## Ag1 Co1 Ga1 La2 in P2$_{1}$/m, #11
r2SCAN results
log moment slope with log volume: 1.03
hydrostatic bulk modulus: 34.1 GPa

## Cu4 Ti1 Zn1 in Pmmm, #47
r2SCAN results
plasma frequency: 5.57 eV
rms Fermi velocity: 5.66 ×10⁵ m/s
resistivity times mean free path: 9.34 ×10⁻¹⁶ Ω m²
lowest plasma frequency: 4.69 eV
highest plasma frequency: 6.37 eV
resistivity times mean free path along best axis: 6.91 ×10⁻¹⁶ Ω m²

## Zn15Ga in P-6m2
r2SCAN results
interband ε2 (0.5 eV): 45
interband ε2 (0.75 eV): 15
interband ε2 (1 eV): 10
interband ε2 (1.25 eV): 22
interband ε2 (1.5 eV): 36
interband ε2 (2 eV): 56

## spiroffite (Mn$_{2}$Te$_{3}$O$_{8}$)
r²SCAN+U results
elastic constant (C44): 19.3 GPa
elastic constant (C55): 34.0 GPa
elastic constant (C66): 17.0 GPa
elastic constant (C15): 0.0 GPa
elastic constant (C25): 8.1 GPa
elastic constant (C35): -10.0 GPa

## Ba5 Sn2 Te2 in Cmce, #64
r²SCAN+rVV10 results
distance to the next valence band: 0.00 eV

## Am1 F15 Pb6 in R3m, #160
r2SCAN results
site moments (Am): 5.53 μB

## Hf1 Mg1 N2 in R$\bar{3}$m, #166
GW (G0W0@r²SCAN) results
computed band gap: 2.36 eV

## Sc4 Tc1 Tl3 in P4/mmm, #123
r2SCAN results
states at Fermi level with spin-orbit coupling: 0.61 per eV per atom